First-principles data

## SrVOF4 (space group No. 43)
r2SCAN meta-GGA results
maximum spin magnetic moment on a single atom: 1.060 μB

## EuCo9P4 (space group No. 140)
PBE+U results
maximum spin magnetic moment on a single atom: 6.680 μB

## HfTi2MoO8 (space group No. 65)
DFT (PBEsol) results
remark: doubtful
maximum spin magnetic moment on a single atom: 1.288 μB

## NaVSe2O8 (space group No. 12)
PBE+U results
maximum spin magnetic moment on a single atom: 1.870 μB